Crystal, Space group, Theory, E_form [eV per atom]
NaBeAs, P63/mmc, LDA, -0.40